Computed values

[DFT-PBEsol] triclinic La4RuGa2 (space group P1), neutral ruthenium antisite on the lanthanum site (site 4 of 8), 28-atom host supercell (remark: doubtful: a reported test of magnetic order or of stability may not show what is said of it): mean density of states in a window of roughly ±0.4 eV centred on EF = 0.900 states/eV per atom
[DFT-r2SCAN] orthorhombic Mg5Pt6Al (space group Immm): mean density of states in a window of roughly ±0.4 eV centred on EF = 0.216 states/eV per atom
[MACE-MPA-0 (machine-learned potential)] cubic Zr3Zn3N (space group Fd-3m), cadmium atom occupying a zirconium lattice site, 1/12 substitution: substitution energy E_sub = 1.85 eV
[DFT-PBEsol] tetragonal Pt5InBi (space group P4/mmm), antimony atom occupying a bismuth lattice site, 1/4 substitution: mean density of states in a window of roughly ±0.4 eV centred on EF = 0.356 states/eV per atom